Calculated properties

We ran LDA + Landauer transport on the Co-decorated Σ5(001) twist GB in fcc-Cu (replacing Cu, 1.56 solute atoms per nm²) (remark: the same calculation in r2SCAN missed its lab check on pure metals' clean boundaries; the functionals differ widely on the added resistance; what a magnetic solute adds depends strongly on the functional; may not be converged) and found that its impurity-induced excess boundary resistance (resistance × area) is 0.111 fΩ m², its specific resistance is 0.271 fΩ m², its average probability of electron reflection is 23.1 % and its area-normalised Landauer conductance, G/A is 0.8540 ×10¹⁵ S/m².
We ran PBEsol + Landauer transport on the boron-containing [1-10] symmetric tilt boundary Σ11(332) in bcc tungsten (interstitial segregant, 4.25 atoms/nm² of boundary) (remark: the same calculation in r2SCAN missed its lab check on pure metals' clean boundaries; the functionals differ widely on the added resistance; may not be converged) and found that its impurity-induced excess boundary resistance (resistance × area) is 0.11 fΩ m², its specific resistance is 1.65 fΩ m², its average probability of electron reflection is 60.3 % and its area-normalised Landauer conductance, G/A is 0.3664 ×10¹⁵ S/m².
When Mg segregated to the (21-31) twin boundary in hexagonal close-packed Ru (replacing Ru, 1.07 solute atoms per nm²) is calculated with r2SCAN + Landauer transport (remark: this method missed its lab check on pure metals' clean boundaries; may not be converged), the impurity-induced excess boundary resistance (resistance × area) is 0.063 fΩ m², the specific resistance is 0.830 fΩ m², the average probability of electron reflection is 55.8 % and the area-normalised Landauer conductance, G/A is 0.6715 ×10¹⁵ S/m².
We ran LDA + Landauer transport on Co substituting for Al at the Σ7 (321)[-111] symmetric tilt grain boundary in CsCl-type NiAl (1.09 solute atoms per nm²) (remark: the same calculation in r2SCAN missed its lab check on pure metals' clean boundaries; what a magnetic solute adds depends strongly on the functional; may not be converged) and found that its impurity-induced excess boundary resistance (resistance × area) is 0.055 fΩ m², its specific resistance is 0.749 fΩ m², its average probability of electron reflection is 44.0 % and its area-normalised Landauer conductance, G/A is 0.5876 ×10¹⁵ S/m².
We ran PBEsol + Landauer transport on the fcc Ir Σ3(112)[1-10] symmetric tilt GB with W solute (replacing Ir, 1.38 solute atoms per nm²) (remark: the same calculation in r2SCAN missed its lab check on pure metals' clean boundaries; the solute hardly binds there; the solute's site lies off the boundary plane; may not be converged) and found that its impurity-induced excess boundary resistance (resistance × area) is 0.056 fΩ m², its specific resistance is 0.619 fΩ m², its average probability of electron reflection is 55.5 % and its area-normalised Landauer conductance, G/A is 0.8965 ×10¹⁵ S/m².
We ran PBEsol + Landauer transport on the fcc Rh Σ3(112)[1-10] symmetric tilt GB with W solute (replacing Rh, 5.65 solute atoms per nm²) (remark: the same calculation in r2SCAN missed its lab check on pure metals' clean boundaries; the solute hardly binds there; the solute's site lies off the boundary plane; may not be converged) and found that its impurity-induced excess boundary resistance (resistance × area) is 0.201 fΩ m², its specific resistance is 0.587 fΩ m², its average probability of electron reflection is 57.4 % and its area-normalised Landauer conductance, G/A is 0.9784 ×10¹⁵ S/m².
We ran PBEsol + Landauer transport on the Mg_Ni substitutional defect at the (011) twin boundary of MnP-type NiSi (solute coverage of 1.51 nm⁻²) (remark: the same calculation in r2SCAN missed its lab check on pure metals' clean boundaries; may not be converged) and found that its impurity-induced excess boundary resistance (resistance × area) is -0.070 fΩ m², its specific resistance is 1.71 fΩ m², its average probability of electron reflection is 49.4 % and its area-normalised Landauer conductance, G/A is 0.2886 ×10¹⁵ S/m².
We ran PBEsol + Landauer transport on Sc at the Σ5 (310)[001] symmetric tilt grain boundary in bcc Mo (replacing Mo, 6.37 solute atoms per nm²) (remark: the same calculation in r2SCAN missed its lab check on pure metals' clean boundaries; may not be converged) and found that its impurity-induced excess boundary resistance (resistance × area) is 0.924 fΩ m², its specific resistance is 1.56 fΩ m², its average probability of electron reflection is 66.4 % and its area-normalised Landauer conductance, G/A is 0.4252 ×10¹⁵ S/m².
When Ni substituting for Ru at the Σ5 (210)[001] symmetric tilt grain boundary in CsCl-type RuAl (0.84 solute atoms per nm²) is calculated with LAK + Landauer transport (remark: the same calculation in r2SCAN missed its lab check on pure metals' clean boundaries; the solute hardly binds there; the solute's site lies off the boundary plane; may not be converged), the impurity-induced excess boundary resistance (resistance × area) is 0.14 fΩ m², the specific resistance is 2.09 fΩ m², the average probability of electron reflection is 73.5 % and the area-normalised Landauer conductance, G/A is 0.3523 ×10¹⁵ S/m².
When the L12 Al3Sc Σ5 (310)[001] symmetric tilt boundary with Co replacing Sc (solute coverage of 1.89 nm⁻²) is calculated with LAK + Landauer transport (remark: the same calculation in r2SCAN missed its lab check on pure metals' clean boundaries; may not be converged), the impurity-induced excess boundary resistance (resistance × area) is 0.34 fΩ m², the specific resistance is 2.15 fΩ m², the average probability of electron reflection is 55.4 % and the area-normalised Landauer conductance, G/A is 0.2572 ×10¹⁵ S/m².
We ran LAK + Landauer transport on Ru substituting for Cu at the (112)[1-10] symmetric tilt grain boundary in θ-CuAl2 (1.21 solute atoms per nm²) (remark: the same calculation in r2SCAN missed its lab check on pure metals' clean boundaries; may include another fault beside the boundary; a lower structure may exist; may not be converged) and found that its impurity-induced excess boundary resistance (resistance × area) is 0.142 fΩ m², its specific resistance is 0.755 fΩ m², its average probability of electron reflection is 42.4 % and its area-normalised Landauer conductance, G/A is 0.5614 ×10¹⁵ S/m².
When Al substituting for Ti at the (101) twin boundary in C54 TiSi2 (2.49 solute atoms per nm², with a the shortest axis and c the longest) is calculated with r2SCAN + Landauer transport (remark: this method missed its lab check on pure metals' clean boundaries; may not be converged), the impurity-induced excess boundary resistance (resistance × area) is 0.353 fΩ m², the specific resistance is 1.34 fΩ m², the average probability of electron reflection is 46.2 % and the area-normalised Landauer conductance, G/A is 0.3463 ×10¹⁵ S/m².